First-principles data

1. Ge(111), with one Cl on each top Ge atom, after adsorbing 9.6 Cl per nm², 1.25 nm² cell: HSE06//r²SCAN+rVV10 (remark: a rebuilt layer, which a real surface needn't reach; r2SCAN+rVV10 missed its lab check on level shifts) highest occupied level of the slab's upper half (relative to vacuum) -6.83 eV, lowest unoccupied level of the slab's upper half (relative to vacuum) -5.51 eV
2. beta-Si3N4 (0001) (clean surface), surface N atom (bonded to 2 Si, and to Ge of the adsorbate; 0.3 Å below the adsorbate-free surface's top heavy atom) beside reacted GeH4 (split into GeH3 (on N and Si) and H (on Si)), adsorbed at an areal density of 0.67/nm²: HSE06 ΔSCF on r²SCAN+rVV10 geometries (remark: its lab check passed, but had no case like this; the surface is metastable, as it has a lower form; other products may be lower) core-level N 1s binding energy (from the vacuum level of the adsorbate-free surface, calibrated to one measured line) 403.52 eV, core-level N 1s binding-energy shift (relative to the substrate's own line) 0.86 eV
3. α-cristobalite SiO2(101) slab bearing 4.9 single silanols (≡Si-OH) per square nanometer of surface, band of the antisymmetric N-C stretch of CH3 bonded to N (3 modes per cell) at the reacting site after the step Ge-O-H* + Hf(NMe2)4 → Ge-O-Hf(NMe2)3* + HNMe2 (earlier: GeCl4 binds at O-H and loses Cl as HCl, then H2O replaces the grafted group's Cl with OH, releasing HCl (three times)), 1.6 nm² supercell: r²SCAN+rVV10 (remark: such values missed their lab check in r2SCAN+rVV10; the product may have lower forms) harmonic wavenumber of the band's lowest mode 1141 cm-1, harmonic wavenumber of the band's highest mode 1171 cm-1
4. TiSi2 [Fddd, no. 70], free-standing 3.09 nm thick (010) film, cell with a shortest and c longest, slab of 45 atomic planes ending in Si on both sides, each cut 0.72 Å above the next Ti plane, conduction along [100] at 300 K, resolved by projection onto spheres around the atoms: r2SCAN meta-GGA share of the ballistic conductance (layer 37 from the top, Si) 0.5 %, share of the ballistic conductance (layer 38 from the top, Ti) 5.1 %, share of the ballistic conductance (layer 39 from the top, Si) 0.8 %, share of the ballistic conductance (layer 40 from the top, Si) 0.6 %, share of the ballistic conductance (layer 41 from the top, Ti) 5.5 %, share of the ballistic conductance (layer 42 from the top, Si) 0.6 %
5. F-terminated Si(111) (one F per surface Si atom), etch step Cl2(g) → Cl (on a further Si) + Cl (on a further Si), with the surface's Si-Si and Si-Si parted, and Si-F formed (the first reaction of Cl2 near the Si-Si back bond of (*Si)SiF3; once the site has reacted with 2 F2), 1.15 nm² supercell: rev-vdW-DF2//r²SCAN+rVV10 (remark: not checked against measurements; an adsorbed atom starts beneath the surface) adsorption energy before reaction (negative if bound) -0.18 eV
6. the aqueous cleavage of the Si-N bond of SiF3-NHSi(NH2)3 (a cluster model of silicon nitride) by HF with H3O⁺, 3 further explicit waters, etchant at 1 mol/L, its parts already together, associative path: r²SCAN-D4/SMD//B3LYP-D4 (remark: this method missed its lab check; the change with temperature is unreliable; ωB97M-V's Si-N barriers are far below those from measured etch rates) log10 of the Eyring rate per bond in s⁻¹ (80 °C, 1 mol/L of preassociated etchant) 8.0
7. reactant complex of the gas-phase oxidative addition TaHCp2 + HF → TaH2Cp2F, total spin 1: PBE0-D3(BJ)//ωB97X-D3(BJ) (remark: not checked against measurements; strong spin-orbit coupling is left out) enthalpy at 298 K relative to the separated reactants -40.6 kJ/mol
8. amorphous Na2Si2O5 network, one triplet O2 molecule, at the migration bottleneck of one glass model, centred 0.59 Å from the nearest atom before gas insertion, tightest contact 2.21 Å from guest O to host O: PBE0-D3(BJ) on r²SCAN+rVV10 geometries (remark: not checked against measurements; a learned potential made the glass; bonds of the glass change; the search can miss sites where the gas takes an electron or reacts; a lower path may be missing) barrier to permeation (highest point of the easiest path through the glass, relative to the free gas) 1.65 eV, barrier to diffusion (highest point of the easiest path through the glass, relative to the lowest site) 1.42 eV